First-principles data

Q: What does DFT (PBE) give for Pb4S2SeTe in Pm (remark: doubtful)?
A: The electron band mass is 0.25 m₀.

Q: What does GLLB-SC give for cubic perovskite potassium lead tribromide?
A: The electron band mass is 0.25 m₀.

Q: What does DFT (PBE) give for HfZr2Si3C6 in P31m (on the lattice of HfTi2Si3C6) (remark: doubtful)?
A: The electron band mass is 0.24 m₀.

Q: What does r2SCAN meta-GGA give for RbLiTa2O6 in R32?
A: The electron band mass is 0.49 m₀.

Q: What does r2SCAN meta-GGA give for ordered Zr0.75Ti0.25O2 in I-42m, tetragonal (+1.5% biaxial strain parallel to (001)) (remark: doubtful)?
A: The electron band mass is 2.59 m₀.

Q: What does r²SCAN+D3(BJ) give for ZnSn7O8 in Pmm2, orthorhombic (-1.5% equibiaxial strain in (001), other strain components zero)?
A: The electron band mass is 0.42 m₀.

Q: What does WC give for rock-salt MgSe in Fm-3m?
A: The electron band mass is 0.27 m₀.

Q: What does rSCAN give for gamma-copper iodide in F-43m, cubic (+1% biaxial strain parallel to (111))?
A: The electron band mass is 0.18 m₀.
As measured, unstrained CuI (F-43m) has an electron mass of 0.33 m_e (weighted average over directions).

Q: What does DFT (PBEsol) give for a sheet of ZrMo2O8 (+3.2% uniaxial strain in its plane, at right angles to a shortest lattice vector)?
A: The electron band mass is 0.62 m₀.

Q: What does MS2 give for lithium hexahydroaluminate in R-3, rhombohedral (uniaxial strain ε = +3% along [0001])?
A: The electron band mass is 0.64 m₀.

Q: What does vdW-DF-C09 give for BiLaBaCl8 in C2, monoclinic (uniaxial strain ε = -1% along [010])?
A: The electron band mass is 1.01 m₀.

Task: estimate the DFT (PBEsol) result for ordered Hf0.5Zr0.5O2 in Pc, monoclinic (remark: doubtful).
Answer: electron band mass 1.76 m₀

Q: What does GLLB-SC give for PdNa2C2 in P-3m1, trigonal (+1% biaxial strain parallel to (0001))?
A: The electron band mass is 0.31 m₀.

Task: estimate the DFT-LDA result for Sn4S2TeSe in Pm.
Answer: electron band mass 0.35 m₀

Q: What does DFT (PBE) give for hafnium orthosilicate in I4_1md, tetragonal (under 15 GPa)?
A: The electron band mass is 1.42 m₀.

Q: What does r2SCAN meta-GGA give for YAl3O6 in R3 (+1.6% uniaxial strain along [0001])?
A: The electron band mass is 0.46 m₀.